Calculated properties

| Formula | System | Functional | Remark | Segregation energy E_seg (zero: solute substituting in bulk WSi2, negative: bound) [eV] |
|---|---|---|---|---|
| Sn_Si at the (112)[1-10] symmetric tilt grain boundary in C11b WSi2 | substitutional at the most compressed Si site, one solute per 0.82 nm² | r²SCAN | not checked against measurements | 0.37 |